First-principles data

HSE06 ΔSCF on r²SCAN+rVV10 geometries predicts that a surface O atom (bonded to Si, and to Ga of the adsorbate; 0.4 Å below the adsorbate-free surface's top heavy atom) beside the adsorbed product of the step Ga-O-H* + HfCl4 → Ga-O-HfCl3* + HCl (earlier: GaMe3 binds at O-H and loses Me as CH4, then H2O replaces the grafted group's Me with OH, releasing CH4 (twice)) on silanol-terminated SiO2 (α-cristobalite, (101) face) with 4.9 single ≡Si–OH sites per nm² (coverage 0.61 × 10¹⁴ cm⁻²) (remark: its lab check passed, but had no case like this; the product may have lower forms) has a core-level O 1s binding energy (from the vacuum level of the adsorbate-free surface, calibrated to one measured line) of 536.89 eV and a core-level O 1s binding-energy shift (relative to the substrate's own line) of -1.06 eV.
PBEsol ΔSCF on r²SCAN+rVV10 geometries predicts that a surface O atom (bonded to Hf, and to Si of the adsorbate; accepting an H bond from O; 1.1 Å below the adsorbate-free surface's top heavy atom) beside reacted Si2Cl6 (split into Cl5Si2 (on O) and Cl (with no bond to the surface)) on non-crystalline HfO2 carrying 6.7 OH per nm² of surface (coverage 0.84 × 10¹⁴ cm⁻²) (remark: its lab check passed, but had no case like this; one small patch, and a learned potential made the glass; other products may be lower) has a core-level O 1s binding energy (from the vacuum level of the adsorbate-free surface, calibrated to one measured line) of 535.71 eV and a core-level O 1s binding-energy shift (relative to the substrate's own line) of 1.20 eV.